Simulation summary

r²SCAN on HSE06 geometries run on monoclinic ZrO2 (space group P2_1/c, no. 14), Cr_Zr, charge -2, spin 2, about C1 symmetry, nucleus: Zr with 7 O at 2.05 to 2.32 Å, 3.52 Å from the atom with the most spin (remark: not checked against measurements) finished: quadrupolar coupling constant of ⁹¹Zr = 22.7 MHz
DFT-HSE06 run on ordered Hf0.5Zr0.5O2 (space group Pc, no. 7), La_Hf-N_O pair, polar orthorhombic phase, Hf and Zr in alternate (001) planes, charge +1, spin 1/2, on the O site with 2 Hf and 2 Zr at a mean 2.19 Å, about C1 symmetry, nucleus: Zr with 7 O at 2.00 to 2.38 Å and 1 N at 2.15 Å, 2.15 Å from the atom with the most spin (remark: this charge is never the stable one) finished: quadrupolar coupling constant of ⁹¹Zr = 50.7 MHz, quadrupole asymmetry parameter = 0.78, spin density integrated over the atom's Voronoi cell = -0.006 electrons, site-projected net spin of s character (PAW sphere) = -0.002 electrons, d-orbital spin population in the atom's PAW sphere = -0.005 electrons